Calculated properties

Q: What does LAK with a full core hole on r2SCAN geometries give for an O atom (neighbours In at 1.99 Å (which has 4 O), In at 2.12 Å (5 O), In at 2.13 Å (6 O)) in amorphous oxide with a metal composition of In:Ga:Zn = 3:1:1 (melt-quench model no. 6, without defects, 1 eV smearing, energy calibration from the experimental ZnO peak position) (remark: not checked against measurements; a learned potential made the glass)?
A: The X-ray absorption cross-section σ at O K-edge peak 1 of 3 is 0.91 Mb, the O K-edge absorption cross section at the 2nd of 3 peaks is 0.76 Mb and the peak absorption cross section σ_peak at the oxygen K edge (3rd peak out of 3) is 0.44 Mb.

Q: What does LAK with a full core hole on r2SCAN geometries give for an O atom (neighbours Zn at 1.93 Å (which has 4 O), Zn at 1.98 Å (4 O), Zn at 1.99 Å (4 O), Zn at 2.00 Å (4 O)) in amorphous oxide with a metal composition of In:Ga:Zn = 1:3:2 (melt-quench model no. 7, without defects, 1 eV smearing, energy calibration from the experimental ZnO peak position) (remark: not checked against measurements; a learned potential made the glass)?
A: The X-ray absorption cross-section σ at O K-edge peak 1 of 3 is 0.92 Mb, the O K-edge absorption cross section at the 2nd of 3 peaks is 1.25 Mb and the peak absorption cross section σ_peak at the oxygen K edge (3rd peak out of 3) is 0.38 Mb.

Task: estimate the LAK with a full core hole on r2SCAN geometries result for an O atom (neighbours Zn at 2.01 Å (which has 4 O), In at 2.14 Å (5 O), In at 2.14 Å (5 O), In at 2.37 Å (5 O)) in amorphous oxide with a metal composition of In:Ga:Zn = 2:1:3 (melt-quench model no. 2, without defects, 1 eV smearing, energy calibration from the experimental ZnO peak position) (remark: not checked against measurements; a learned potential made the glass).
Answer: X-ray absorption cross-section σ at O K-edge peak 1 of 3 1.13 Mb, O K-edge absorption cross section at the 2nd of 3 peaks 0.73 Mb and peak absorption cross section σ_peak at the oxygen K edge (3rd peak out of 3) 0.72 Mb

Q: What does r2SCAN with a full core hole give for the mean spectrum of 64 random O atoms in amorphous oxide with a metal composition of In:Ga:Zn = 1:2:1 (1 eV-broadened spectrum of the pristine material, energy-calibrated to the exp. ZnO peak) (remark: not checked against measurements; a learned potential made the glass)?
A: The absorption cross-section at the only O K-edge peak is 0.97 Mb.

Task: estimate the r2SCAN with a full core hole result for the mean spectrum of 8 random O atoms in amorphous oxide with a metal composition of In:Ga:Zn = 1:1:2 (melt-quench model no. 6, without defects, 1 eV smearing, energy calibration from the experimental ZnO peak position) (remark: not checked against measurements; a learned potential made the glass).
Answer: absorption cross-section at the only O K-edge peak 0.98 Mb

Task: estimate the r2SCAN with a full core hole result for an O atom (of a hydroxyl; neighbours Zn at 1.99 Å (which has 4 O), In at 2.15 Å (5 O), Zn at 2.32 Å (5 O); H at 0.987 Å; 0.99 Å from the defect) at interstitial H (charge +1; as a hydroxyl; nearest metals Zn at 2.3 Å, Zn at 2.4 Å, In at 2.7 Å, Zn at 2.9 Å and In at 2.9 Å) in amorphous In-Zn oxide (In:Zn = 2:1) (1 eV broadening, energy scale calibrated to ZnO's measured peak) (remark: not checked against measurements; a learned potential made the glass).
Answer: X-ray absorption cross-section σ at O K-edge peak 1 of 2 1.20 Mb and O K-edge absorption cross section at the 2nd of 2 peaks 0.98 Mb

Task: estimate the r2SCAN with a full core hole result for an O atom (neighbours Ga at 1.84 Å (which has 4 O), Zn at 1.85 Å (3 O), Zn at 1.90 Å (3 O); 2.82 Å from the defect) at an O vacancy (charge 0; the missing O was bonded to 1 In and 3 Zn; nearest metals Zn at 1.8 Å, In at 1.9 Å, Zn at 2.3 Å and Zn at 2.7 Å) in a-InGaZnO4 (low density, 5.24 g/cc) (broadening = 1 eV, energy calibrated to expt. ZnO peak) (remark: not checked against measurements; a learned potential made the glass).
Answer: X-ray absorption cross-section σ at O K-edge peak 1 of 4 1.10 Mb, O K-edge absorption cross section at the 2nd of 4 peaks 0.54 Mb, peak absorption cross section σ_peak at the oxygen K edge (3rd peak out of 4) 0.53 Mb and O K-edge XAS intensity at the top of peak 4 of 4 (as a cross section) 0.40 Mb

Task: estimate the LAK with a full core hole on r2SCAN geometries result for an O atom (neighbours Ga at 1.82 Å (which has 4 O), In at 2.13 Å (6 O), In at 2.19 Å (6 O); 3.36 Å from the defect) at an O vacancy (charge +2; the missing O was bonded to 1 In and 2 Ga; nearest metals In at 2.3 Å, Ga at 2.3 Å, Ga at 2.4 Å, In at 2.9 Å and In at 3.4 Å) in amorphous oxide with a metal composition of In:Ga:Zn = 3:2:1 (broadening = 1 eV, energy calibrated to expt. ZnO peak) (remark: not checked against measurements; a learned potential made the glass; includes a lasting rearrangement of the glass).
Answer: X-ray absorption cross-section σ at O K-edge peak 1 of 5 0.96 Mb, O K-edge absorption cross section at the 2nd of 5 peaks 0.96 Mb, peak absorption cross section σ_peak at the oxygen K edge (3rd peak out of 5) 0.76 Mb, O K-edge XAS intensity at the top of peak 4 of 5 (as a cross section) 0.40 Mb and O K-edge XAS intensity at the top of peak 5 of 5 (as a cross section) 0.36 Mb